- SrLaPd10 (Pmmm): r2SCAN 450 nm reflectance 54 %, 550 nm reflectance 59 %, 633 nm reflectance 60 %, 650 nm reflectance 59 %
- CoMn3N4 (I-42m): r2SCAN 450 nm reflectance 52 %, 550 nm reflectance 48 %, 633 nm reflectance 43 %, 650 nm reflectance 43 %
- LaMg2Au4In (R-3m): r2SCAN 450 nm reflectance 66 %, 550 nm reflectance 65 %, 633 nm reflectance 62 %, 650 nm reflectance 62 %
- MgZrAg2 (P4/mmm): r2SCAN 450 nm reflectance 43 %, 550 nm reflectance 41 %, 633 nm reflectance 52 %, 650 nm reflectance 56 %
- Hf2Zn2In (P4/mbm): r2SCAN 450 nm reflectance 53 %, 550 nm reflectance 52 %, 633 nm reflectance 52 %, 650 nm reflectance 52 %
- Ca2SnGe (P21/m): r2SCAN 450 nm reflectance 44 %, 550 nm reflectance 47 %, 633 nm reflectance 41 %, 650 nm reflectance 39 %
- Hf4RhIn (P4/mmm): r2SCAN 450 nm reflectance 55 %, 550 nm reflectance 54 %, 633 nm reflectance 56 %, 650 nm reflectance 55 %
- Sr2Pt2Ag (C2/c): r2SCAN 450 nm reflectance 43 %, 550 nm reflectance 44 %, 633 nm reflectance 43 %, 650 nm reflectance 44 %
- Nb2IrPd (P4/mmm): r2SCAN 450 nm reflectance 57 %, 550 nm reflectance 65 %, 633 nm reflectance 63 %, 650 nm reflectance 62 %
- EuCuIn4 (Cmcm): r2SCAN 450 nm reflectance 67 %, 550 nm reflectance 70 %, 633 nm reflectance 72 %, 650 nm reflectance 72 %
- Y5PtAu4 (P4/mmm): r2SCAN 450 nm reflectance 30 %, 550 nm reflectance 36 %, 633 nm reflectance 53 %, 650 nm reflectance 57 %
- Hf4Ni2S (C2/m): r2SCAN 450 nm reflectance 45 %, 550 nm reflectance 49 %, 633 nm reflectance 54 %, 650 nm reflectance 55 %
- TiZn2In (P4/mmm): r2SCAN 450 nm reflectance 36 %, 550 nm reflectance 50 %, 633 nm reflectance 52 %, 650 nm reflectance 52 %
- NbPt2Cu (I4/mmm): r2SCAN 450 nm reflectance 53 %, 550 nm reflectance 53 %, 633 nm reflectance 49 %, 650 nm reflectance 49 %
- Ba5Ag4Zn (P4/mmm): r2SCAN 450 nm reflectance 53 %, 550 nm reflectance 35 %, 633 nm reflectance 26 %, 650 nm reflectance 29 %
- YAuZn3 (Cmcm): r2SCAN 450 nm reflectance 49 %, 550 nm reflectance 60 %, 633 nm reflectance 76 %, 650 nm reflectance 77 %